Calculated properties

[HSE06 hybrid DFT] Si, Zr_i, charge 0, spin 1, about C3v symmetry, nucleus: Si with 4 Si at 2.31 to 2.35 Å, 4.84 Å from the atom with the most spin, mean of 3 alike (remark: the ground state is unsure; not fully relaxed; the isotropic part lacks core polarization): isotropic hyperfine interaction with the ²⁹Si nucleus = -14.9 MHz, axial component b of the ²⁹Si hyperfine tensor (A∥ = a + 2b) = -0.54 MHz